Ge3Nb2Zr2 (space group C2/m, No. 12), +1.5% biaxial strain parallel to (001) | DFT-r2SCAN | average DOS within approximately ±0.2 eV of the Fermi level 0.412 states/eV per atom | strain energy per atom 5.926 meV atom⁻¹ | average in-plane stress (σxx + σyy)/2 (tensile > 0) 3.345 GPa
AlGaMn (space group P42/mmc, No. 131) | r2SCAN+SOC | average DOS within approximately ±0.2 eV of the Fermi level 0.401 states/eV per atom | largest on-site spin moment 2.376 μB | maximum absolute m_orb over all atomic sites 0.003 μB
LaCoIn5 (space group P4/mmm), +2.25% shear strain between [100] and [001] | DFT-r2SCAN | average DOS within approximately ±0.2 eV of the Fermi level 0.368 states/eV per atom | strain energy per atom 1.233 meV atom⁻¹ | shear stress τ 0.753 GPa
OZr2 (space group P42/mnm, No. 136) | DFT-PBEsol | average DOS within approximately ±0.2 eV of the Fermi level 0.508 states/eV per atom
Ge2Ni5Si3 (space group P2/m, No. 10) | r2SCAN+rVV10 | average DOS within approximately ±0.2 eV of the Fermi level 0.388 states/eV per atom
Rh3Pt (space group I4/mmm) | DFT-PBEsol | average DOS within approximately ±0.2 eV of the Fermi level 1.470 states/eV per atom
Al2Co3 (space group R-3m, No. 166) | DFT-r2SCAN | average DOS within approximately ±0.2 eV of the Fermi level 0.693 states/eV per atom | spin polarization near the Fermi level -58.67 % | largest on-site spin moment 1.680 μB
1T-HfTe2 (space group P-3m1), +2.25% shear strain between [1-100] and [11-20] | r2SCAN+rVV10 | average DOS within approximately ±0.2 eV of the Fermi level 0.169 states/eV per atom | avg. Fermi velocity vF 3.777 10⁵ m/s